## (001)-oriented LaFeSi₂ surface (space group No. 63), t_film = 8.0 Å
r2SCAN meta-GGA results
magnetic moment: 0.46 μB per atom

## TlMnSbI6 (space group P312), (11-20) surface, 11.3 Å film
HISS results
magnetic moment: 0.56 μB per atom

## TaFeAs (space group No. 189)
r2SCAN meta-GGA results
remark: doubtful: it relaxed to a cell whose proportions differ from the given one's by over 8%
magnetic moment: 0.78 μB per atom

## (110)-oriented Fe₄Rh₅Zn surface (space group No. 123), t_film = 4.2 Å
HSE06 hybrid DFT results
magnetic moment: 1.88 μB per atom

## (100)-oriented LuCoH₃ surface (space group No. 63), t_film = 3.5 Å
HSE06 hybrid DFT results
magnetic moment: 0.20 μB per atom

## TiMn₂Co₆As₆ (space group No. 148)
r2SCAN meta-GGA results
magnetic moment: 0.68 μB per atom

## Co2Pd2Ni5 (space group C2/m)
r2SCAN meta-GGA results
magnetic moment: 0.92 μB per atom

## Ta2Nb2CrN5 (space group I4mm)
OFR2 results
remark: not the ground state
magnetic moment: 0.29 μB per atom

## Mn₃B₄ (space group No. 71)
HSE06 hybrid DFT results
magnetic moment: 1.15 μB per atom

## AgCo2NiF8 (space group Cmmm), (010) surface, 10.2 Å film
HSE06 hybrid DFT results
remark: not the ground state
magnetic moment: 0.75 μB per atom

## copper(III) fluoride (space group No. 12)
r2SCAN+D4 results
magnetic moment: 0.50 μB per atom

## CsCl-type SmRh
GGA-PBEsol results
magnetic moment: 2.71 μB per atom

## GeTiSe₃ (space group No. 148)
DFT-LDA results
magnetic moment: 0.00 μB per atom

## Mg3Sc4Rh (space group P4/mmm), (110) surface, 11.5 Å film
GGA-PBEsol results
remark: doubtful
magnetic moment: 0.02 μB per atom

## (110)-oriented rock-salt americium phosphide surface, t_film = 10.0 Å
PBEsol+D4 results
magnetic moment: 3.00 μB per atom

## plutonium tribromide (space group No. 63)
LDA+U results
magnetic moment: 1.25 μB per atom